Q: What does r2SCAN ΔSCF on r2SCAN+rVV10 geometries give for a surface Zn atom (bonded to 4 O; 1.7 Å below the adsorbate-free surface's top heavy atom) beside reacted ZnMe2 (split into CH3Zn (on O) and CH3 (on In)) on bare amorphous InGaZnO4 (coverage 0.86 per nm²) (remark: its lab check passed, but had no case like this; one small patch, and a learned potential made the glass; other products may be lower)?
A: The Zn 2p3/2 binding energy shift relative to the substrate peak is 0.37 eV, the initial-state Zn 2p3/2 chemical shift referenced to the substrate signal is 0.28 eV and the final-state contribution to the Zn 2p3/2 core-level shift relative to the substrate peak is 0.09 eV.